Calculations on La-substituted Pbca ZrO2 (6.25% of cation sites) carrying both compensating (1.56%) and uncompensated (1.56%) vacancies on the O sublattice (zero stress, one Zr30La2O62 special quasirandom structure (SQS)) with LDA (remark: not checked against measurements) yield a shortest edge of the pseudocubic cell of 5.006 Å, a middle edge of the pseudocubic cell of 5.068 Å and a longest edge of the pseudocubic cell of 5.232 Å.

With LDA, we obtain for antipolar Pbca Hf0.5Zr0.5O2 co-doped with 6.25% La and 6.25% Al on the cation sublattice and charge-compensated by 3.12% vacancies on the O sublattice (zero stress, one Hf14Zr14La2Al2O62 special quasirandom structure (SQS)) (remark: not checked against measurements) a shortest edge of the pseudocubic cell of 5.008 Å, a middle edge of the pseudocubic cell of 5.060 Å and a longest edge of the pseudocubic cell of 5.146 Å.

With GGA-PBEsol, we obtain for HfO2, tetragonal, S.G. P42/nmc, 6.25% of cation sites occupied by Si (ε_xx = ε_yy = -3% referred to the polar phase's (001) plane, this phase's own lowest-energy orientation, one SQS realization, Hf30Si2O64) (remark: not checked against measurements; the tetragonal cell is distorted, and is tetragonal only on average) a shortest edge of the pseudocubic cell of 4.838 Å, a middle edge of the pseudocubic cell of 5.107 Å and a longest edge of the pseudocubic cell of 5.264 Å.

With LDA, we obtain for monoclinic (P21/c) ZrO2 with Mg on 3.12% of the cation sites and W on 3.12% of the cation sites (stress-free, one quasi-random Zr30MgWO64 cell) (remark: not checked against measurements) a shortest edge of the pseudocubic cell of 5.075 Å, a middle edge of the pseudocubic cell of 5.168 Å and a longest edge of the pseudocubic cell of 5.230 Å.

Calculations on HfO2 + 18.8 at.% Ce (cation basis), orthorhombic Pbca, antipolar (zero stress, one Hf26Ce6O64 special quasirandom structure (SQS)) with r²SCAN yield a shortest edge of the pseudocubic cell of 5.105 Å, a middle edge of the pseudocubic cell of 5.146 Å and a longest edge of the pseudocubic cell of 5.286 Å.

With LDA, we obtain for charge-compensated Sr-doped tetragonal Hf0.5Zr0.5O2 (P42/nmc) with Sr on 3.12% of cation sites and vacancies on 1.56% of O sites (ε_xx = ε_yy = -3% referred to the polar phase's (111) plane, this phase's own lowest-energy orientation, one SQS realization, Zr16Hf15SrO63) (remark: not checked against measurements; the tetragonal cell is distorted, and is tetragonal only on average) a shortest edge of the pseudocubic cell of 5.065 Å, a middle edge of the pseudocubic cell of 5.072 Å and a longest edge of the pseudocubic cell of 5.168 Å.

With GGA-PBEsol, we obtain for co-substituted antipolar Pbca-Hf0.5Zr0.5O2 with Al at a cation fraction of 12.5% and F at an anion fraction of 6.25% (zero stress, one Hf14Zr14Al4O60F4 special quasirandom structure (SQS)) (remark: not checked against measurements) a shortest edge of the pseudocubic cell of 4.993 Å, a middle edge of the pseudocubic cell of 5.044 Å and a longest edge of the pseudocubic cell of 5.201 Å.

With r2SCAN+rVV10, we obtain for vacancy-compensated Sr-doped Pca2₁ ZrO2, Sr on 3.12% of cation sites and vacancies on 1.56% of O sites (ε_xx = ε_yy = -3% referred to the polar phase's (111) plane, this phase's own lowest-energy orientation, one SQS realization, Zr31SrO63) (remark: not checked against measurements) a shortest edge of the pseudocubic cell of 5.026 Å, a middle edge of the pseudocubic cell of 5.044 Å and a longest edge of the pseudocubic cell of 5.216 Å.

Calculations on m-phase ZrO2 (P21/c) with a germanium content of 6.25% of all cations (ε_xx = ε_yy = +1% referred to the polar phase's (001) plane, this phase's own lowest-energy orientation, one SQS realization, Zr30Ge2O64) with r²SCAN (remark: not checked against measurements) yield a shortest edge of the pseudocubic cell of 5.104 Å, a middle edge of the pseudocubic cell of 5.163 Å and a longest edge of the pseudocubic cell of 5.372 Å.

Calculations on Al:Hf0.5Zr0.5O2, monoclinic P21/c, with Al on 6.25% of cation sites, compensating V_O on 1.56% and uncompensated V_O on 3.12% of O sites (zero stress, one Hf15Zr15Al2O61 special quasirandom structure (SQS)) with r2SCAN+rVV10 (remark: not checked against measurements) yield a shortest edge of the pseudocubic cell of 5.096 Å, a middle edge of the pseudocubic cell of 5.163 Å and a longest edge of the pseudocubic cell of 5.257 Å.

Calculations on antipolar orthorhombic (Pbca) ZrO2 with Y on 12.5% of the cation sites and compensating vacancies on 3.12% of the O sites, with the dopants filling adjacent cation planes in turn, normal to the polar phase's b axis (σ = 0, Zr28Y4O62 supercell) with r2SCAN+rVV10 yield a shortest edge of the pseudocubic cell of 5.089 Å, a middle edge of the pseudocubic cell of 5.130 Å and a longest edge of the pseudocubic cell of 5.254 Å.

With r²SCAN, we obtain for the nonpolar orthorhombic Pbcn polymorph of HfO2 at an Nd cation fraction of 6.25% and a compensating O-vacancy site fraction of 1.56% (zero stress, one Hf30Nd2O63 special quasirandom structure (SQS)) (remark: not checked against measurements) a shortest edge of the pseudocubic cell of 4.959 Å, a middle edge of the pseudocubic cell of 5.237 Å and a longest edge of the pseudocubic cell of 5.711 Å.

Calculations on Hf0.5Zr0.5O2 + 18.8 at.% Sn (cation basis), orthorhombic Pbca, antipolar (zero stress, one Hf13Zr13Sn6O64 special quasirandom structure (SQS)) with LDA (remark: not checked against measurements) yield a shortest edge of the pseudocubic cell of 4.970 Å, a middle edge of the pseudocubic cell of 5.019 Å and a longest edge of the pseudocubic cell of 5.188 Å.

With LDA, we obtain for Hf0.5Zr0.5O2, tetragonal, S.G. P42/nmc, 18.8% of cation sites occupied by Ce (zero stress, one Hf13Zr13Ce6O64 special quasirandom structure (SQS)) (remark: the tetragonal cell is distorted, and is tetragonal only on average) a shortest edge of the pseudocubic cell of 5.106 Å, a middle edge of the pseudocubic cell of 5.107 Å and a longest edge of the pseudocubic cell of 5.158 Å.

Calculations on charge-compensated Y-doped tetragonal HfO2 (P42/nmc) with Y on 6.25% of cation sites and vacancies on 1.56% of O sites (ε_xx = ε_yy = 0% referred to the polar phase's (001) plane, this phase's own lowest-energy orientation, one SQS realization, Hf30Y2O63) with GGA-PBEsol (remark: not checked against measurements; the tetragonal cell is distorted, and is tetragonal only on average) yield a shortest edge of the pseudocubic cell of 5.033 Å, a middle edge of the pseudocubic cell of 5.087 Å and a longest edge of the pseudocubic cell of 5.241 Å.

Calculations on monoclinic (P21/c) ZrO2 with Ba on 3.12% of the cation sites and Ta on 6.25% of the cation sites (stress-free, one quasi-random Zr29Ta2BaO64 cell) with LDA (remark: not checked against measurements) yield a shortest edge of the pseudocubic cell of 5.095 Å, a middle edge of the pseudocubic cell of 5.196 Å and a longest edge of the pseudocubic cell of 5.234 Å.

Calculations on Hf0.5Zr0.5O2 + 6.25 at.% Ge (cation basis), orthorhombic Pbca, antipolar (ε_xx = ε_yy = -3% referred to the polar phase's (111) plane, this phase's own lowest-energy orientation, one SQS realization, Hf15Zr15Ge2O64) with r²SCAN (remark: not checked against measurements) yield a shortest edge of the pseudocubic cell of 4.969 Å, a middle edge of the pseudocubic cell of 5.016 Å and a longest edge of the pseudocubic cell of 5.194 Å.

Calculations on HfO2:Ca (3.12 cat%) in the monoclinic P21/c phase with compensating V_O on 1.56% of sites (ε_xx = ε_yy = -1% referred to the polar phase's (001) plane, this phase's own lowest-energy orientation, one SQS realization, Hf31CaO63) with r²SCAN (remark: not checked against measurements) yield a shortest edge of the pseudocubic cell of 4.983 Å, a middle edge of the pseudocubic cell of 5.198 Å and a longest edge of the pseudocubic cell of 5.329 Å.

Calculations on antipolar orthorhombic (Pbca) HfO2 with Zr on 25% of the cation sites, with the dopants filling adjacent cation planes in turn, normal to the polar phase's c axis (σ = 0, Hf24Zr8O64 supercell) with GGA-PBEsol yield a shortest edge of the pseudocubic cell of 4.998 Å, a middle edge of the pseudocubic cell of 5.052 Å and a longest edge of the pseudocubic cell of 5.226 Å.

Calculations on antipolar orthorhombic (Pbca) ZrO2 with Y on 6.25% of the cation sites and compensating vacancies on 1.56% of the O sites (clamped to the polar phase's (001) plane at +3% biaxial strain, in its own lowest orientation, one quasi-random Zr30Y2O63 cell) with LDA (remark: not checked against measurements) yield a shortest edge of the pseudocubic cell of 4.876 Å, a middle edge of the pseudocubic cell of 5.183 Å and a longest edge of the pseudocubic cell of 5.377 Å.

With HSE, we obtain for tetragonal (P42/nmc) ZrO2 with S on 6.25% of the anion sites (σ = 0, Zr32O60S4 supercell) (remark: not checked against measurements; the tetragonal cell is distorted, and is tetragonal only on average) a shortest edge of the pseudocubic cell of 5.164 Å, a middle edge of the pseudocubic cell of 5.183 Å and a longest edge of the pseudocubic cell of 5.330 Å.

Calculations on tetragonal (P42/nmc) Hf0.5Zr0.5O2 with Y on 6.25% of the cation sites and F on 3.12% of the anion sites (stress-free, one quasi-random Hf15Zr15Y2O62F2 cell) with r²SCAN (remark: not checked against measurements; the tetragonal cell has distorted in this method) yield a shortest edge of the pseudocubic cell of 5.108 Å, a middle edge of the pseudocubic cell of 5.115 Å and a longest edge of the pseudocubic cell of 5.224 Å.

With LDA, we obtain for titanium-doped ZrO2 in the polar Pca2_1 phase, Ti on 6.25% of cation sites (ε_xx = ε_yy = -1% referred to the polar phase's (111) plane, this phase's own lowest-energy orientation, one SQS realization, Zr30Ti2O64) (remark: not checked against measurements) a shortest edge of the pseudocubic cell of 4.974 Å, a middle edge of the pseudocubic cell of 4.994 Å and a longest edge of the pseudocubic cell of 5.179 Å.

Calculations on tetragonal (P42/nmc) ZrO2 with Be on 3.12% of the cation sites and compensating vacancies on 1.56% of the O sites (clamped to the polar phase's (111) plane at -2% biaxial strain, in its own lowest orientation, one quasi-random Zr31BeO63 cell) with r2SCAN+rVV10 (remark: not checked against measurements) yield a shortest edge of the pseudocubic cell of 5.066 Å, a middle edge of the pseudocubic cell of 5.067 Å and a longest edge of the pseudocubic cell of 5.203 Å.